AM05 gives Ni_{Al} in Pt3Al (I4/mcm, tetragonal) (25% Ni-doped) a density of states within about 0.4 eV of the Fermi level of 0.941 states/eV per atom, a spin polarisation near the Fermi level of -13.38 %, a net spin moment of the cell of 1.111 μB and a largest spin moment on one atom of 0.661 μB.
r²SCAN gives neutral V_{Pd} (6-fold site) in Pd5CuSe8 (I-4m2, tetragonal) (28-site supercell) a density of states within about 0.4 eV of the Fermi level of 0.525 states/eV per atom.
r²SCAN gives Ni_{Cr} in A15 Cr3Rh (1 out of 24) a density of states within about 0.4 eV of the Fermi level of 1.277 states/eV per atom.
SG4 gives neutral C_{i} in Sr2NiCuAs2 (P-6m2, hexagonal) (24-site supercell) (remark: doubtful) a density of states within about 0.4 eV of the Fermi level of 0.361 states/eV per atom.
vdW-DF3-opt1 predicts that Sr5Pb3F (Fmmm, orthorhombic) has a density of states within about 0.4 eV of the Fermi level of 0.608 states/eV per atom.
PBEsol predicts that Ag_{Ti} (site 2 of 4) in Ti5NbC3 (C2/m, monoclinic) (1 out of 20) has a density of states within about 0.4 eV of the Fermi level of 0.642 states/eV per atom.
PBEsol predicts that Bi substituting for Sn in La5Ir2Sn (Fmmm) (1 in 4) has a density of states within about 0.4 eV of the Fermi level of 0.944 states/eV per atom.
PBEsol predicts that W substituting for Si in Ta2Si (I4/mcm) (1 in 8) has a density of states within about 0.4 eV of the Fermi level of 0.698 states/eV per atom.
r²SCAN gives Si4GeSn3 (Pmm2, orthorhombic) a density of states within about 0.4 eV of the Fermi level of 0.049 states/eV per atom.
LDA predicts that Cr_{Mo} (site 1 of 2) in Mo2V2S7Se (P3m1, trigonal) (1 out of 6) has a density of states within about 0.4 eV of the Fermi level of 0.429 states/eV per atom, a net spin moment of the cell of 0.000 μB and a largest spin moment on one atom of 0.000 μB.
r2SCAN+D3(BJ)+SOC gives neutral V_{Hf} in HfZrNb2N4 (P-6m2, hexagonal) (32-site supercell) a density of states within about 0.4 eV of the Fermi level of 0.300 states/eV per atom.
r²SCAN predicts that Ta4HfB6 (P2/m) has a density of states within about 0.4 eV of the Fermi level of 0.172 states/eV per atom.
optPBE-vdW predicts that neutral V_{Zn} in Hf5ZnSb3 (P63/mcm, hexagonal) (36-site supercell) has a density of states within about 0.4 eV of the Fermi level of 0.560 states/eV per atom.
r²SCAN gives Al_{In} in HfAuIn (P-6m2, hexagonal) (1 out of 12) (remark: doubtful) a density of states within about 0.4 eV of the Fermi level of 0.446 states/eV per atom.
r²SCAN predicts that Na replacing Sc in ScTe (P6_3/mmc) (sublattice concentration 1/16) has a density of states within about 0.4 eV of the Fermi level of 0.609 states/eV per atom.
r2SCAN+SOC predicts that neutral V_{Pt} (site 1 of 2) in NbPt3 (I4/mmm, tetragonal) (36-site supercell) has a density of states within about 0.4 eV of the Fermi level of 0.525 states/eV per atom.
WC gives Li_{Pd} (5-fold site) in Ca2RhPd3Ge4 (P-4m2, tetragonal) (16.7% Li-doped) a density of states within about 0.4 eV of the Fermi level of 0.449 states/eV per atom.
r²SCAN predicts that Bi_{Ge} in ZnGeAs2 (P-4m2, tetragonal) (1 out of 8) has a density of states within about 0.4 eV of the Fermi level of 0.111 states/eV per atom.
PBEsol gives VCr3Ru4 (Im-3m) a density of states within about 0.4 eV of the Fermi level of 1.320 states/eV per atom, a spin polarisation near the Fermi level of 54.32 %, a shear modulus (Hill average) of 79.72 GPa, a Young's modulus (Hill average) of 217.1 GPa, a highest zone-centre vibration of the computed cell of 263.2 cm⁻¹ and a largest spin moment on one atom of 1.853 μB.
HSE06 predicts that neutral V_{W} in Ti4WAl2C3 (R3m, rhombohedral) (40-site supercell) has a density of states within about 0.4 eV of the Fermi level of 0.256 states/eV per atom.
r²SCAN gives neutral Ti_{Al} (site 1 of 3) in Sc4TiAl3 (P4/mmm, tetragonal) (32-site supercell) a density of states within about 0.4 eV of the Fermi level of 0.657 states/eV per atom, a spin polarisation near the Fermi level of 0.65 %, a net spin moment of the cell of 14.51 μB and a largest spin moment on one atom of 1.669 μB.
HSE06 gives Ti3TaAl4 (C2/m) a density of states within about 0.4 eV of the Fermi level of 0.504 states/eV per atom.
r²SCAN predicts that Mo_{Nb} in Ta2NbCN2 (P3m1, trigonal) (1 out of 4) has a density of states within about 0.4 eV of the Fermi level of 0.365 states/eV per atom.
r2SCAN+SOC predicts that S_{Te} in NiTe (R3m, rhombohedral) (1 out of 15) has a density of states within about 0.4 eV of the Fermi level of 0.530 states/eV per atom.